Simulation summary

Crystal, Symmetry, System, Method, Remark, Result
IrIn2O6(001) surface, Pnnm, 17.4 Å film, r2SCAN+D3(BJ), -, E_surf 1.69 J/m²
Ti4VPd3(110) surface, P4/mmm, 10.2 Å film, GAM, doubtful, calculated band-gap energy 0.00 eV
CsKMgPb, P21/m, -, DFT-HSE06, -, formation energy from the elements -0.17 eV/atom
Fe3ZnSb8, P2/m, "point defect Si_{Sb} (site 2 of 4), 1 in 16", PET-OMat-S (machine-learned potential), -, substitution energy E_sub 0.52 eV
CsFeGaF6, P312, -, optPBE-vdW, -, calculated max. energy gap near E_F 1.717 eV; calculated ε(lowest unoccupied) − ε(highest occupied) 0.294 eV
In4N3P, P3m1, "Sn substituting for In (site 2 of 4), 1 in 16", DFT (LDA), doubtful: it includes the strain energy of another functional's geometry, substitution energy E_sub 0.75 eV
TiCrIr6, P4/mmm, "Pt substituting for Ir (site 2 of 2), 1 in 24", DFT-PBEsol, -, lattice constant a 5.386 Å; cell length c 3.803 Å; average distance from the dopant site to its 12 nearest neighbors 2.709 Å; change in average atomic volume 0.223 %
LaIrZn(11-20) surface, P-6m2, 4.3 Å film, GAM, -, E_surf 0.72 J/m²